Computed values

- low-density a-InGaZnO4 model with ρ = 5.24 g·cm⁻³, O atom (bonded to 2 In and 1 Ga; 3.91 Å from the defect) at interstitial H (charge -1; as H on metal; nearest metals In at 1.9 Å, In at 2.1 Å, Ga at 3.1 Å, Ga at 3.1 Å and Zn at 3.4 Å): HSE06 on r2SCAN geometries (remark: such values missed their lab check; a learned potential made the glass; usually not the lowest form at this charge) ¹⁷O quadrupolar coupling constant C_Q 6.10 MHz